First-principles data

Calculations on B2 MgY (space group Pm-3m) (started as Pmma) with WC (remark: doubtful: it includes the strain energy of another functional's geometry) yield a relative energy E$_{rel}$ vs. the CsCl-type polymorph of 0.32 meV atom⁻¹.
With revPBE, we obtain for B2 WMo (space group Pm$\bar{3}$m) (initial space group P4/mmm) a relative energy E$_{rel}$ vs. the CsCl-type polymorph of 2.41 meV atom⁻¹.